1. Fe3Si in Fm-3m, (110) surface, slab: large: the study of adsorption in BEEF-vdW (on RPBE's structures) BEEF-vdW ensemble uncertainty in the N adsorption energy 0.33 eV, BEEF-vdW ensemble uncertainty in the O adsorption energy 0.21 eV, BEEF-vdW ensemble uncertainty in the adsorption energy difference between N and O 0.26 eV